Computed values

Within DFT (PBE), In3AlP2Sb2 [No. 160] (remark: doubtful: it includes the strain energy of another functional's geometry) is found to have a formation enthalpy of -0.12 eV per atom.

Within DFT (PBE), In2GaAlN4 [No. 6] is found to have a formation enthalpy of -0.35 eV per atom.

Within DFT (PBE), Sr2HfRuO6 [No. 12] (remark: doubtful: it includes the strain energy of another functional's geometry) is found to have a formation enthalpy of -2.60 eV per atom.

Within DFT-LDA, BaSrHf2O6 [No. 225] (remark: doubtful: it includes the strain energy of another functional's geometry) is found to have a formation enthalpy of -3.77 eV per atom.

parascandolaite (potassium magnesium fluoride) was studied in DFT (PBEsol), where its formation enthalpy equals -3.29 eV per atom.

Within DFT (PBE), TiSiTaC3 [C2221] is found to have a formation enthalpy of -0.02 eV per atom.

TiWN2 [No. 123] was studied in DFT (r2SCAN) (remark: doubtful: it includes the strain energy of another functional's geometry), where its formation enthalpy equals -0.90 eV per atom.

Within DFT (PBEsol), In2Ga2P3Sb [No. 35] (ordered, space group Imm2) is found to have a formation enthalpy of -0.18 eV per atom.

MnFePt2 [No. 47] was studied in optB86b-vdW (remark: doubtful: it includes the strain energy of another functional's geometry), where its formation enthalpy equals -0.30 eV per atom.

Within PET-OMat-S (machine-learned potential), HgZnGaSb2 [No. 10] is found to have a formation enthalpy of 0.15 eV per atom.

CuAgCl2 [No. 123] was studied in DFT-LDA (remark: doubtful: it includes the strain energy of another functional's geometry), where its formation enthalpy equals -0.37 eV per atom.

TiTaAl2 [No. 12] was studied in DFT-LDA, where its formation enthalpy equals -0.34 eV per atom.

TaMoN2 [No. 164] was studied in RPBE (remark: doubtful: it includes the strain energy of another functional's geometry), where its formation enthalpy equals -0.48 eV per atom.

Within rev-vdW-DF2, AlB3N2P2 [No. 8] is found to have a formation enthalpy of -0.52 eV per atom.

ordered Sn0.75Si0.25 [No. 156] was studied in vdW-DF, where its formation enthalpy equals 0.14 eV per atom.

Within DFT (PBE), KBiO2 [R-3m] is found to have a formation enthalpy of -1.29 eV per atom.

CdZnSi2O6 [R3] was studied in DFT (r2SCAN) (remark: doubtful: it includes the strain energy of another functional's geometry), where its formation enthalpy equals -2.30 eV per atom.

Within rev-vdW-DF2, lithium aluminum telluride (LiAlTe2) [No. 160] is found to have a formation enthalpy of -0.63 eV per atom.

Within MACE-MPA-0+D3(BJ) (machine-learned potential), Al4Te2SeS [No. 156] is found to have a formation enthalpy of -0.49 eV per atom.

Within PET-OMat-S (machine-learned potential), ordered CdSe0.5Te0.5 [No. 12] (remark: doubtful: it includes the strain energy of another functional's geometry) is found to have a formation enthalpy of -0.31 eV per atom.

Sr2ZrHfO6 [No. 38] was studied in DFT (PBEsol), where its formation enthalpy equals -3.42 eV per atom.

SnGe2 [P-3m1] was studied in DFT (PBEsol), where its formation enthalpy equals 0.04 eV per atom.

VMoTe4 [P2/m] was studied in vdW-DF-cx (remark: doubtful: it includes the strain energy of another functional's geometry), where its formation enthalpy equals -0.17 eV per atom.

TiRuNiSi2 [No. 119] was studied in DFT (PBE), where its formation enthalpy equals -0.58 eV per atom.